compound, symmetry, system, theory, remark, surface energy [J/m²]
(11-20) Nb3Mn3ZnSi2 surface, P-6, -, r²SCAN, -, 2.35
(0001) CaAl2C2 surface, P-3m1, -, r²SCAN, -, 1.66
(100) CaFe4As12 skutterudite surface, -, -, r²SCAN, -, 0.90
(01-15) NaCu3Te2 surface, R3m, -, r²SCAN+rVV10, -, 0.39
FeNi7, Fm-3m, (100) surface, r²SCAN, -, 2.57
(10-11) Fe2IrPd surface, R-3m, -, r²SCAN, -, 2.10
(111) Ba2SrWO6 surface, Fm-3m, -, r²SCAN, perhaps lowered by a distortion, 1.00
(100) Co4Pd4Zn surface, I4/mmm, -, r²SCAN, -, 1.73
(100) BeMoO4 surface, I-4, -, r²SCAN, -, 0.34
(01-13) ordered Mg0.5Zn0.5Se surface, P3m1, -, r²SCAN, -, 0.47
(130) CePtAl surface, Imm2, -, r²SCAN, -, 1.18
(10-11) Li2O surface, P-62m, -, r²SCAN, -, 0.82